Computed values

Within HISS, MAX-phase Zr₂InN (biaxially strained by -1.6% in the (0001) plane) is found to have a density of states within about 0.2 eV of the Fermi level of 0.329 states/eV per atom, an energy relative to the unstrained cell of 8.150 meV/atom and a mean in-plane stress, positive in tension of -4.541 GPa.
Within HSE, ScTaAu₈ (space group P4/m) is found to have a density of states within about 0.2 eV of the Fermi level of 0.236 states/eV per atom.
rock-salt titanium carbide (space group Fm3̄m) (under uniaxial strain of -0.5% in the [110] direction) was studied in LAK, where its density of states within about 0.2 eV of the Fermi level equals 0.117 states/eV per atom.
Within LDA, Cu7Pb (space group Fm-3m) is found to have a density of states within about 0.2 eV of the Fermi level of 0.287 states/eV per atom.
WRu₂Pt (space group Amm2) was studied in revTPSS, where its density of states within about 0.2 eV of the Fermi level equals 0.753 states/eV per atom.
bismuth-V was studied in SCAN, where its density of states within about 0.2 eV of the Fermi level equals 0.623 states/eV per atom and its mean Fermi velocity equals 14.08 10⁵ m/s.
SrAgO₂ (space group Cmmm) was studied in revTPSS, where its density of states within about 0.2 eV of the Fermi level equals 0.177 states/eV per atom.
AgF2 (space group Cmce) (+1.5% biaxial strain in the (010) plane, other dimensions held) was studied in r²SCAN+D3(BJ), where its density of states within about 0.2 eV of the Fermi level equals 0.518 states/eV per atom, its energy relative to the unstrained cell equals 3.001 meV/atom and its mean in-plane stress, positive in tension equals 2.387 GPa.
LuNi₃Si₂ (space group P6/mmm) (biaxially strained by +1.5% in the (0001) plane) was studied in vdW-DF-C09, where its density of states within about 0.2 eV of the Fermi level equals 0.641 states/eV per atom.
BiAlH₆ (space group Fm3̄m) was studied in GGA-PBEsol, where its density of states within about 0.2 eV of the Fermi level equals 0.101 states/eV per atom.
Within HSE12s, Ba2AgPd3Zn4 (space group C222) is found to have a density of states within about 0.2 eV of the Fermi level of 0.420 states/eV per atom.
Mg₃Cu₃P₄ (space group P4̄3m) (same cell size and shape as Mg₃Cu₃As₄) was studied in r²SCAN+D3(BJ), where its density of states within about 0.2 eV of the Fermi level equals 0.565 states/eV per atom.